Simulation summary

Within r2SCAN meta-GGA, a Ca1 In4 Zn1(110) slab (Cmcm) (film thickness 13.0 Å) is found to have a calculated band gap of 0.0 eV.
Within BLYP, a Nb1 O4 Rh1(001) slab (P2/c) (film thickness 12.8 Å) is found to have a calculated band gap of 0.2 eV.
The (010) surface of Sc6SiSe5 (C2/m) (11.5 Å film) was studied in DFT-LDA, where its calculated band gap equals 0.0 eV.
Within HISS, a Sc3 Si2 Zn4(101̄0) slab (P6̄2m) (film thickness 16.7 Å) is found to have a calculated band gap of 0.0 eV.